{"formula": "orthorhombic ordered In₀.₂₅Al₀.₇₅As₀.₇₅P₀.₂₅", "sg": "Amm2, orthorhombic", "xc": "HSE06", "conduction-band effective mass [m₀]": 0.31}
{"formula": "RbTaO3", "sg": "Pm-3m", "case": "on the lattice of KTaO3", "xc": "vdW-DF3-opt1", "conduction-band effective mass [m₀]": 0.39}